First-principles data

We ran r2SCAN on an O atom (bonded to 3 In and 1 Zn; 3.98 Å from the defect) at interstitial H (charge +1; as a hydroxyl; nearest metals Zn at 2.5 Å, Ga at 2.6 Å, In at 2.6 Å, Zn at 2.9 Å and In at 3.1 Å) in amorphous InGaZnO4 (cooled at 270 K/ps) (remark: such values missed their lab check; a learned potential made the glass) and found that its electric quadrupole coupling constant C_Q of the O-17 nucleus is 2.60 MHz and its η (EFG) is 0.28.